Computed values

Compound; System; Method; Remark; Result
amorphous-phase GeO2; one He atom; PBE0-D3(BJ) on r2SCAN+rVV10 geometries; "not checked against measurements; a learned potential made the glass"; "barrier to permeation (highest point of the easiest path through the glass, relative to the free gas, median over 5 cells) 0.20 eV; barrier to diffusion (highest point of the easiest path through the glass, relative to the lowest site, median over 5 cells) 0.24 eV"
amorphous CaMgSi2O6; one N2 molecule, at one cell's bottleneck, in a ring of 2 Ca, 1 Mg, 4 Si and 7 O atoms, centred 2.17 Å from the nearest atom of the undisturbed glass, closest contact N to O 2.43 Å; r2SCAN on r2SCAN+rVV10 geometries; "not checked against measurements; a learned potential made the glass; bonds of the glass change"; "barrier to permeation (highest point of the easiest path through the glass, relative to the free gas) 1.94 eV; barrier to diffusion (highest point of the easiest path through the glass, relative to the lowest site) 2.05 eV"
amorphous As2Se3; one N2 molecule, at one cell's bottleneck, centred 2.19 Å from the nearest atom of the undisturbed glass, closest contact N to As 2.99 Å; rev-vdW-DF2 on r2SCAN+rVV10 geometries; "not checked against measurements; a learned potential made the glass; what the saddle joins is unconfirmed; the barrier is only a lower bound for its path"; "barrier to permeation (highest point of the easiest path through the glass, relative to the free gas) 0.73 eV; barrier to diffusion (highest point of the easiest path through the glass, relative to the lowest site) 0.68 eV"
amorphous-phase Y2O3; one He atom, at one cell's bottleneck, in a ring of 4 Y and 4 O atoms, centred 2.01 Å from the nearest atom of the undisturbed glass, closest contact He to O 2.20 Å; rev-vdW-DF2 on r2SCAN+rVV10 geometries; "not checked against measurements; a learned potential made the glass"; "barrier to permeation (highest point of the easiest path through the glass, relative to the free gas) 0.71 eV; barrier to diffusion (highest point of the easiest path through the glass, relative to the lowest site) 0.54 eV"
Si-rich a-SiN:H with 13 at.% H (Si52N56H16 model); one N2 molecule, at the bottleneck of one simulation cell, centered 1.81 Å from the nearest atom of the unperturbed glass, shortest guest–host contact N···N 2.21 Å; r2SCAN on r2SCAN+rVV10 geometries; "not checked against measurements; the glass is a bond-switching model; for the intact gas, which may also react with the glass; the gas reacts beyond the saddle; the gas is partly an ion, which semilocal DFT favours"; "barrier to permeation (highest point of the easiest path through the glass, relative to the free gas) 4.62 eV; barrier to diffusion (highest point of the easiest path through the glass, relative to the lowest site) 4.51 eV"
amorphous-phase GeSe; one He atom, diffusion bottleneck in a single cell, its center 2.15 Å from the closest atom of the guest-free glass, closest contact d(He–Se) = 2.60 Å; PBE0-D3(BJ) on r2SCAN+rVV10 geometries; "not checked against measurements; a learned potential made the glass"; "barrier to permeation (highest point of the easiest path through the glass, relative to the free gas) 0.53 eV; barrier to diffusion (highest point of the easiest path through the glass, relative to the lowest site) 0.57 eV"
amorphous-phase LaAlO3; one Ne atom, at one cell's bottleneck, in a ring of 1 Al, 3 La and 4 O atoms, centred 1.68 Å from the nearest atom of the undisturbed glass, closest contact Ne to O 2.40 Å; r2SCAN on r2SCAN+rVV10 geometries; "not checked against measurements; a learned potential made the glass; bonds of the glass change"; barrier to permeation (highest point of the easiest path through the glass, relative to the free gas) 1.68 eV
amorphous-phase Na2Si2O5; one H2O molecule, at one cell's bottleneck, in a ring of 1 Na, 6 Si and 7 O atoms, centred 1.18 Å from the nearest atom of the undisturbed glass, closest contact H to O 1.43 Å; r2SCAN+rVV10; "not checked against measurements; a learned potential made the glass; bonds of the glass change; for the intact gas, which may also react with the glass; one of the path's saddles is unconfirmed, so the barrier may be too low; a lower path may be missing"; "barrier to permeation (highest point of the easiest path through the glass, relative to the free gas) 0.14 eV; barrier to diffusion (highest point of the easiest path through the glass, relative to the lowest site) 1.52 eV; zero-point correction to the barrier to permeation 0.09 eV"
amorphous-phase SnO2; one Ne atom, at one cell's bottleneck, in a ring of 4 Sn and 4 O atoms, centred 1.66 Å from the nearest atom of the undisturbed glass, closest contact Ne to O 2.08 Å; r2SCAN+rVV10; "not checked against measurements; a learned potential made the glass; bonds of the glass change"; "barrier to permeation (highest point of the easiest path through the glass, relative to the free gas) 2.70 eV; barrier to diffusion (highest point of the easiest path through the glass, relative to the lowest site) 2.17 eV; zero-point correction to the barrier to permeation 0.05 eV"
amorphous-phase HfAl2O5; one N2 molecule, at one cell's bottleneck, in a ring of 4 Al, 1 Hf and 5 O atoms, centred 1.92 Å from the nearest atom of the undisturbed glass, closest contact N to Hf 2.29 Å; rev-vdW-DF2 on r2SCAN+rVV10 geometries; "not checked against measurements; a learned potential made the glass; for the intact gas, which may also react with the glass"; barrier to permeation (highest point of the easiest path through the glass, relative to the free gas) 4.29 eV
amorphous-phase ZnSnO3; one H2O molecule; rev-vdW-DF2 on r2SCAN+rVV10 geometries; "not checked against measurements; a learned potential made the glass; for the intact gas, which may also react with the glass; may be too low, as a cell with no path isn't counted"; barrier to permeation (highest point of the easiest path through the glass, relative to the free gas, median from one cell) 2.81 eV
amorphous-phase La2Si2O7; one Ar atom; r2SCAN+rVV10; "not checked against measurements; a learned potential made the glass; in some cells one of the path's saddles is unconfirmed, so the barrier may be too low, or what the saddle joins is unconfirmed, or the top is approximate, as no saddle converged"; "barrier to permeation (highest point of the easiest path through the glass, relative to the free gas, median over 5 cells) 2.73 eV; barrier to permeation with zero-point energy (highest point of the easiest path through the glass, relative to the free gas, median over 5 cells) 2.75 eV; barrier to diffusion (highest point of the easiest path through the glass, relative to the lowest site, median over 5 cells) 2.45 eV; barrier to diffusion with zero-point energy (highest point of the easiest path through the glass, relative to the lowest site, median over 5 cells) 2.46 eV"
amorphous Al3O3N; one triplet O2 molecule, at one cell's bottleneck, centred 1.08 Å from the nearest atom of the undisturbed glass, closest contact O to Al 2.01 Å; r2SCAN on r2SCAN+rVV10 geometries; "not checked against measurements; a learned potential made the glass; bonds of the glass change; the search can miss sites where the gas takes an electron or reacts; for the intact gas, which may also react with the glass; the gas is partly an ion, which semilocal DFT favours; some of the gas's spin passes to the glass; the barrier is only a lower bound for its path"; "barrier to permeation (highest point of the easiest path through the glass, relative to the free gas) 3.86 eV; barrier to diffusion (highest point of the easiest path through the glass, relative to the lowest site) 1.77 eV"
amorphous-phase Ga2O3; one N2 molecule, diffusion bottleneck in a single cell, its center 1.81 Å from the closest atom of the guest-free glass, closest contact d(N–O) = 2.26 Å; r2SCAN on r2SCAN+rVV10 geometries; "not checked against measurements; a learned potential made the glass; bonds of the glass change; for the intact gas, which may also react with the glass; the barrier is only a lower bound for its path"; "barrier to permeation (highest point of the easiest path through the glass, relative to the free gas) 3.81 eV; barrier to diffusion (highest point of the easiest path through the glass, relative to the lowest site) 2.56 eV"
amorphous-phase TiSi2O6; one Ar atom, at one cell's bottleneck, in a ring of 2 Ti, 4 Si and 6 O atoms, centred 2.19 Å from the nearest atom of the undisturbed glass, closest contact Ar to O 2.67 Å; r2SCAN on r2SCAN+rVV10 geometries; "not checked against measurements; a learned potential made the glass; bonds of the glass change"; "barrier to permeation (highest point of the easiest path through the glass, relative to the free gas) 1.40 eV; barrier to diffusion (highest point of the easiest path through the glass, relative to the lowest site) 1.46 eV"
amorphous-phase MgSiO3; one Ne atom, at one cell's bottleneck, in a ring of 3 Mg, 3 Si and 6 O atoms, centred 1.6 Å from the nearest atom of the undisturbed glass, closest contact Ne to Mg 2.13 Å; rev-vdW-DF2 on r2SCAN+rVV10 geometries; "not checked against measurements; a learned potential made the glass"; "barrier to permeation (highest point of the easiest path through the glass, relative to the free gas) 2.16 eV; barrier to diffusion (highest point of the easiest path through the glass, relative to the lowest site) 2.10 eV"
amorphous-phase In2O3; one He atom, at one cell's bottleneck, in a ring of 3 In and 3 O atoms, centred 1.82 Å from the nearest atom of the undisturbed glass, closest contact He to O 2.03 Å; PBE0-D3(BJ) on r2SCAN+rVV10 geometries; "not checked against measurements; a learned potential made the glass"; "barrier to permeation (highest point of the easiest path through the glass, relative to the free gas) 1.79 eV; barrier to diffusion (highest point of the easiest path through the glass, relative to the lowest site) 1.71 eV"
amorphous Sc2O3; one H2 molecule, at one cell's bottleneck, in a ring of 3 Sc and 3 O atoms, centred 1.83 Å from the nearest atom of the undisturbed glass, closest contact H to O 1.87 Å; r2SCAN on r2SCAN+rVV10 geometries; "not checked against measurements; a learned potential made the glass; bonds of the glass change; for the intact gas, which may also react with the glass"; "barrier to permeation (highest point of the easiest path through the glass, relative to the free gas) 2.15 eV; barrier to diffusion (highest point of the easiest path through the glass, relative to the lowest site) 1.35 eV"
amorphous-phase TiO2; one triplet O2 molecule, at one cell's bottleneck, in a ring of 6 Ti and 6 O atoms, centred 1.53 Å from the nearest atom of the undisturbed glass, closest contact O to O 2.27 Å; rev-vdW-DF2 on r2SCAN+rVV10 geometries; "not checked against measurements; a learned potential made the glass; bonds of the glass change; the search can miss sites where the gas takes an electron or reacts; a lower path may be missing"; "barrier to permeation (highest point of the easiest path through the glass, relative to the free gas) 3.15 eV; barrier to diffusion (highest point of the easiest path through the glass, relative to the lowest site) 2.21 eV"
amorphous-phase GeSe2; one HF molecule, at one cell's bottleneck, in a ring of 13 Ge and 13 Se atoms, centred 2.9 Å from the nearest atom of the undisturbed glass, closest contact H to Se 2.40 Å; r2SCAN+rVV10; "not checked against measurements; a learned potential made the glass"; "barrier to permeation (highest point of the easiest path through the glass, relative to the free gas) -0.19 eV; barrier to diffusion (highest point of the easiest path through the glass, relative to the lowest site) 0.43 eV; zero-point correction to the barrier to permeation 0.02 eV"
amorphous-phase Y2Si2O7; one N2 molecule, at one cell's bottleneck, in a ring of 2 Y, 3 Si and 5 O atoms, centred 1.74 Å from the nearest atom of the undisturbed glass, closest contact N to O 2.35 Å; r2SCAN on r2SCAN+rVV10 geometries; "not checked against measurements; a learned potential made the glass; bonds of the glass change; a lower path may be missing"; "barrier to permeation (highest point of the easiest path through the glass, relative to the free gas) 4.12 eV; barrier to diffusion (highest point of the easiest path through the glass, relative to the lowest site) 3.57 eV"
a-C:H with 36 at.% H (modeled as C96H54); one CO2 molecule, at one cell's bottleneck, in a ring of 23 C atoms, centred 1.52 Å from the nearest atom of the undisturbed glass, closest contact O to H 1.83 Å; rev-vdW-DF2 on r2SCAN+rVV10 geometries; "not checked against measurements; the glass is a bond-switching model; for the intact gas, which may also react with the glass"; "barrier to permeation (highest point of the easiest path through the glass, relative to the free gas) 2.16 eV; barrier to diffusion (highest point of the easiest path through the glass, relative to the lowest site) 1.96 eV"
amorphous-phase Ta3N5; one He atom, at one cell's bottleneck, in a ring of 5 Ta and 5 N atoms, centred 1.65 Å from the nearest atom of the undisturbed glass, closest contact He to Ta 2.02 Å; r2SCAN on r2SCAN+rVV10 geometries; "not checked against measurements; a learned potential made the glass; bonds of the glass change"; "barrier to permeation (highest point of the easiest path through the glass, relative to the free gas) 1.81 eV; barrier to diffusion (highest point of the easiest path through the glass, relative to the lowest site) 1.62 eV"